| crystal | case | theory | remark | activation barrier (from the adsorbed state) [eV] |
|---|---|---|---|---|
| bare TiN(100) surface | reaction IiPr → C9H15N2* + H* (by C-H scission, on the surface's metal atoms; IiPr = 1,3-diisopropylimidazol-2-ylidene), 1.16 nm² periodic slab model | optB88-vdW//r²SCAN+rVV10 | r2SCAN+rVV10 missed its lab check on barriers; crowded by its periodic images | 1.72 |